DFT results

1. Ag$_{4}$Cu intermetallic, film, in (0001) orientation,, thickness ≈ 11 Å, indexed as {111} in the underlying cubic cell, Au substituted for the outermost Ag: r²SCAN (remark: doubtful) WF 4.90 eV